Computed values

With r2SCAN + Landauer transport, we obtain for the hcp Ru (101̄2)[12̄10] symmetrical tilt grain boundary containing Ti (substituted for Ru, areal solute concentration 1.46 atoms/nm²) (remark: this method missed its lab check on pure metals' clean boundaries; may not be converged) a specific resistance added to the clean boundary's of 0.018 fΩ m², a specific resistance of 0.562 fΩ m², a mean electron reflection probability of 49.5 % and a Landauer conductance per area of 0.8804 ×10¹⁵ S/m².
Calculations on the reaction O-H* + AlMe2(OiPr) → O-AlMe2* + iPrOH (first ligand exchange) on hydroxylated α-Al2O3(0001), with 15.3 bridging OH per nm² (cell area 1.37 nm²) with HSE06-D3(BJ)//r2SCAN+rVV10 (remark: not checked against measurements) yield an adsorption energy before reaction (negative if bound) of -2.33 eV, a reaction energy (from the separated reactants to the separated products) of -0.80 eV, a reaction energy (from the separated reactants to the separated products, at the best site found) of -1.25 eV, a reaction energy (from the separated reactants to the adsorbed products, before desorption) of -2.09 eV and a desorption energy of the gaseous product of 1.29 eV.
Calculations on the reaction OH(surface) + HCl(g) → Cl(surface) + H2O(g) on hydroxylated β-Ga2O3(010), with 5.8 terminal OH and 5.8 bridging OH per nm², after replacing 5.8 OH per nm² by Cl (1.37 nm² cell) with HSE06//r2SCAN+rVV10 (remark: not checked against measurements) yield a mean reaction energy (from zero up to this coverage) of -0.35 eV and a mean reaction energy (from 2.9 per nm² up to this coverage) of -0.12 eV.
Calculations on MoO2Cl2 adsorbed on a full inhibitor layer of ethanol (bound by EtOH + OH* → C2H5O* + H2O; 4.7 per nm²), less one molecule per cell, on amorphous Ta₂O₅ surface bearing 4.7 OH groups per nm² (lateral cell area 1.27 nm², under 10 Pa of gas) with transition-state theory on optB88-vdW//r2SCAN+rVV10 (remark: not checked against measurements; one patch of a glass that a learned potential made; the slab has a lower form; with estimated vibrations) yield a log10 of the equilibrium fractional coverage by the intact molecule, ignoring reactions (400 °C) of -6.1.
Calculations on the reaction Rh(MeCp)(chd)* + O* → Rh(cyclo[C(CH2)CHCHCHCH])(chd)* + OH* on Rh(211) (chd: 1,3-cyclohexadiene) with harmonic transition-state theory on r2SCAN+rVV10//rev-vdW-DF2 (remark: the same calculation in rev-vdW-DF2 missed its lab check on barriers; the slab's lower magnetic state isn't used) yield a log10 of the forward rate constant in s⁻¹ (200 °C, per site at unit coverages) of 4.3, a log10 of the forward rate constant in s⁻¹ (300 °C, per site at unit coverages) of 5.7 and a log10 of the forward rate constant in s⁻¹ (400 °C, per site at unit coverages) of 6.7.
With B2GP-PLYP-D3(BJ)//ωB97X-D3(BJ), we obtain for the gas-phase dissociative ionization e⁻ + CrO2HEt → CrO2H⁺ (rearranged) + C2H5 + 2 e⁻ (remark: not checked against measurements; the double hybrid and the other functionals disagree; spin-contaminated) a thermochemical threshold energy at 0 K of 11.26 eV.
With r²SCAN, we obtain for an In atom (bonded to 5 O; to 6 O without the defect; 2.47 Å from the defect) at an O vacancy holding two H (charge +2; as one H on metal and a hydroxyl; the missing O was bonded to 4 In; nearest metals In at 2.0 Å, In at 2.2 Å, In at 2.3 Å, In at 2.5 Å and Ga at 3.5 Å) in amorphous In-Ga-Zn oxide (In:Ga:Zn = 3:1:2) (remark: such values missed their lab check, which had only other elements; a learned potential made the glass; includes a lasting rearrangement of the glass) a quadrupole coupling C_Q of ¹¹⁵In of 176 MHz and a field-gradient asymmetry η of 0.77.
With PBEsol + Boltzmann transport, we obtain for single H adsorbate per surface cell on the (110) surface of CsCl-type RhAl (100 Å² surface supercell) (remark: the same calculation in r2SCAN missed its lab check on pure metals; a wider cell would probably scatter more) a diffuseness 1 - p of electron scattering (share of drift momentum lost, 0 if specular) of 0.112, an added resistivity times thickness per surface of a thick film (averaged over current directions) of 3.10 μΩ cm nm, an added resistivity times thickness per surface of a thick film (current along [001]) of 2.29 μΩ cm nm, an added resistivity times thickness per surface of a thick film (current along [1-10]) of 3.87 μΩ cm nm, a diffuse-scattering cross-section per defect of 1.0 Å² and a rise in resistivity times thickness over the clean surface's, scaled to one defect per nm² of 0.27 μΩ cm nm.
Calculations on a Zn atom (with a share of the trapped electrons; neighbours O at 1.99, 2.01 and 2.05 Å; nearest metal Zn at 2.64 Å; 1.55 Å from the defect) at an O vacancy (charge 0; the missing O was bonded to 1 In and 3 Zn; nearest metals Zn at 1.5 Å, Zn at 1.7 Å, Zn at 1.7 Å, Zn at 2.7 Å and In at 3.0 Å) in amorphous In-Zn-O with In:Zn = 1:1 with r2SCAN ΔSCF (remark: not checked against measurements; a learned potential made the glass; it may ionize in a larger cell; includes a lasting rearrangement of the glass) yield a core-level Zn 2p binding-energy shift (relative to its element's mean in the defect-free film) of 0.02 eV.
Calculations on the F–N complex (Fᵢ–N_C) in 4H-carborundum (P6₃mc, No. 186) (lowest-energy configuration for each charge state) with r²SCAN (remark: not checked against measurements) yield a lowest principal value of the elastic dipole (positive if it expands the crystal) (charge 0) of 7.7 eV, a middle principal value of the elastic dipole (positive if it expands the crystal) (charge 0) of 8.7 eV and a highest principal value of the elastic dipole (positive if it expands the crystal) (charge 0) of 9.3 eV.
With PBE0-D3(BJ)//ωB97X-D3(BJ), we obtain for the gas-phase dissociative ionization e⁻ + PCl2(NEtMe) → PCl(NEtMe) + Cl⁺ + 2 e⁻ (remark: not checked against measurements) a thermochemical threshold energy at 0 K of 16.45 eV.
With LAK on r2SCAN geometries, we obtain for an O atom (bonded to 1 In and 2 Zn; 3.11 Å from the defect) at interstitial H (charge -1; as H on metal; nearest metals In at 1.8 Å, In at 2.1 Å, Zn at 2.9 Å, In at 3.4 Å and In at 3.5 Å) in low-density amorphous InGaZnO₄ (5.53 g/cm³) (remark: such values missed their lab check; a learned potential made the glass; usually not the lowest form at this charge) a quadrupole coupling C_Q of ¹⁷O of 4.18 MHz.